Sc3AlInN5 in Imm2 by DFT-LDA → formation energy -1.62 eV/atom
Sr2CuO4(001) surface in I4/mmm, film thickness 6.2 Å by PBE+D3(BJ) → calculated E_gap 0.00 eV
Ga4Al3As7 in Cm, neutral Al-site vacancy (V_Al) (site 1 of 3), 42-atom host supercell, chemical potentials taken from the elemental phases by GGA-PBE (remark: doubtful: it includes the strain energy of another functional's geometry) → defect formation energy 3.54 eV
NbSnS2Se2 in Cm, two-dimensional (2D) nanosheet, 2 ML by DFT-LDA → DOS within ~0.2 eV of EF 0.431 states/eV per atom
ordered NbAs0.5P0.5(010) surface in Imm2, film thickness 8.5 Å by GGA-PBE → DOS within ~0.2 eV of EF 0.702 states/eV per atom
Ag3BiSe3 in R3c by HSE → calculated E_gap 1.31 eV
ordered W0.5Mo0.5N in P-6m2, O substitutional on N (O_N), biaxial ε∥ = +1% on (0001), 25% O by GGA-PBE → DOS within ~0.4 eV of EF 0.584 states/eV per atom
ScTiN2 in P3m1, S substituting for N (site 1 of 6), 16.7% S by revPBE → DOS within ~0.4 eV of EF 0.321 states/eV per atom
Li, (0001) film, about 10 Å thick, with Sc for the outermost Li by GGA-PBE → work function Φ 3.85 eV
ordered Ga0.5Al0.5As in Cm, Se substitutional on As (Se_As) (site 1 of 4), 25% Se-doped, biaxial ε∥ = -0.8% in (100) (parent hex. {0001}) by rSCAN → calculated largest energy gap near the Fermi level 0.673 eV, calculated ε(lowest unoccupied) − ε(highest occupied) 0.000 eV
MgCdZn2S4 in P3m1, neutral interstitial S (S_i), +1.5% biaxial strain in the (0001) plane, 32-atom supercell by GGA-PBEsol → largest displacement magnitude among host-lattice atoms 1.173 Å
InAgTe2(100) surface in P-421m, film thickness 14.7 Å by GGA-PBE → calculated lowest direct bandgap 0.836 eV [experimental value: bulk InAgTe2 (I-42d): smallest direct gap = 1.12 eV (300 K, absorption)]
Hg2ZnTe3(010) surface in Imm2, film thickness 20.6 Å by r²SCAN → E_vac − E_VBM 5.16 eV
BiSb3S3Te3 in Cm, two-dimensional (2D) nanosheet, 1L by PBE+D3(BJ) → mean NN distance 2.844 Å, thickness d from the bottommost to the topmost atom 7.209 Å, length of lattice vector a 4.087 Å, unit cell dimension b 7.050 Å
V2CN in P4/mmm by r²SCAN → length of lattice vector a 2.913 Å, c-axis lattice parameter 4.136 Å
Cd2MgZnTe4 in I-4, Au substitutional on Cd (Au_Cd) (site 2 of 2), 1 out of 8 by HSE → calculated largest energy gap near the Fermi level 1.355 eV, calculated ε(lowest unoccupied) − ε(highest occupied) 0.159 eV, largest atomic spin magnetic moment 0.146 μ_B